First-principles data

Compound; Symmetry; Case; Theory; Result
LiFeHf2O6 (lithium iron hafnium oxide); R3; -; PBE+U; net magnetic moment μ 0.50 μB per atom
Ba2HfTiO6; Fm-3m; -; PBE; E_form -3.21 eV per atom
SrZrN2; P4/nmm; at 20 GPa; PBEsol; reciprocal of the direction-averaged inverse hole effective mass 0.424 m0
Ti4AlN3; P63/mmc; +2% biaxial strain in the (0001) plane; PBEsol; "E(ε) − E(0) 12.53 meV atom⁻¹; average in-plane normal stress (+ tensile, − compressive) 8.785 GPa"